DFT results

According to r2SCAN, LiGdCu2P2 (space group P-3m1) has a theoretical bandgap energy of 0.0 eV.
According to r2SCAN, NaLaTi2O6 (space group Pmc21) has a net magnetic moment μ of 0.0 μ_B/atom.
According to VASP (PBE), Au on Pd(100) (strain −2%, substrate temperature 340 K, deposition rate 0.2 ML/s) has an E_diff (terrace) of 0.552 eV, a downward interlayer diffusion barrier of 0.488 eV, a log₁₀ of the island number density in cm⁻² of 12.52, a bare area fraction of the seed at θ = 1 ML of 3.71 % and an atoms embedded in the seed layer by exchange of 0.0 %.
According to HSE06 configuration-coordinate curves (equal parabolas), with PBE+U band edges corrected to HSE06, C in Al8Ga28N36 has a hole capture barrier of 0.259 eV.
According to r²SCAN+rVV10, a Sc3BTe(210) slab (space group Pm-3m, no. 221) has a surface energy σ of 1.3 J m⁻².
At the PBE level, Cs2Ni4As3P (space group P4mm) shows a ΔH_f of -0.4 eV atom⁻¹.
According to r2SCAN, NaIrSe2 (space group R-3m, no. 166) has a ΔH_f of -0.7 eV atom⁻¹.
According to r2SCAN, a Pt2CuZn(110) slab (space group P4/mmm, no. 123) has a surface energy σ of 1.8 J m⁻².
According to our DFT code (r²SCAN), the (001) surface of Bi-containing Si at +2.5% strain and a relative Br chemical potential of −0.5 eV has a surface energy per unit area of 0.808 J m⁻², a threshold chemical potential for clearing of -1.11 eV, an average surface stress f of 0.0949 N/m, a phase-boundary distance of 0.58 eV and an E_seg of -1.98 eV.
At the Quantum ESPRESSO (PBE, equivalent core) level, H3CO–Si(O)(O)–O–Si–F dimers shows a Si 2p XPS shift of the right-hand atom of 2.18 eV.
According to PBE, cubic Laves phase MgCu2 has a density of 5.76 g/cm3, a signed distance to the hull of all other phases (positive above) of -70 meV atom⁻¹, a crystal binding energy relative to isolated atoms of 3.00 eV atom⁻¹ and a DOS at the Fermi level of 0.40 per eV per atom. In the lab, it shows a density of 5.7924 g/cm³ (single crystal, 200 K).
At the r2SCAN level, Dy5Pd2In (space group I4/mcm, no. 140) shows a ΔH_f of -0.7 eV atom⁻¹.
At the r2SCAN level, a CaRu3C(211) slab (space group Pm-3m, no. 221) shows a surface energy σ of 2.0 J m⁻².
At the a fit to the RPA's screening (on r²SCAN's bands) level, cubic CsSnBr3 (space group Pm-3m) shows a screening parameter of 1.03 Å⁻¹.
At the r2SCAN level, La2NS (space group R-3m, no. 166) shows a ΔH_f of -2.0 eV atom⁻¹.
According to r2SCAN, AuO2 (space group P42/mnm) has a ΔH_f of 0.1 eV atom⁻¹.